the InGd3Si(311) surface in Cmmm was studied in r²SCAN, where its surface formation energy equals 1.07 J m-2.